Calculated properties

| formula | symmetry | theory | remark | formation energy per atom [eV atom⁻¹] |
|---|---|---|---|---|
| LiCdInSe3 (lithium cadmium indium selenide) | No. 8 | DFT-PBEsol | - | -0.74 |
| ReWMo2Se8 (rhenium tungsten molybdenum selenide) | No. 44 | vdW-DF-cx | doubtful: it includes the strain energy of another functional's geometry | -0.46 |